Task: estimate the PBE result for ScNbO4 (space group Cmmm).
Answer: hole effective mass m_h* harmonically averaged over directions 2.159 m_0

Q: What does PBE+D3(BJ) give for AlPS2Se2 (space group P-4)?
A: The hole effective mass m_h* harmonically averaged over directions is 0.961 m_0.

Q: What does PBEsol give for GeSiAs2O (space group Cc)?
A: The hole effective mass m_h* harmonically averaged over directions is 0.516 m_0.

Task: estimate the rSCAN result for MgZnCd2Te4 (space group Pmm2) (1/1 superlattice).
Answer: hole effective mass m_h* harmonically averaged over directions 0.277 m_0

Task: estimate the PBE result for Ca2TeSe (space group P4/mmm) (3 + 3 superlattice).
Answer: hole effective mass m_h* harmonically averaged over directions 0.352 m_0

Q: What does GFN1-xTB (tight binding) give for ordered MoS1.5Se0.5 (space group P3m1) (remark: doubtful: it relaxed to a cell whose proportions differ from the given one's by over 8%)?
A: The hole effective mass m_h* harmonically averaged over directions is 1.216 m_0.

Q: What does PW91 give for smithsonite (ZnCO3)?
A: The hole effective mass m_h* harmonically averaged over directions is 1.671 m_0.

Q: What does PBE give for Mg3Zn3SSe5 (space group Cm) (2/2 superlattice)?
A: The hole effective mass m_h* harmonically averaged over directions is 0.366 m_0.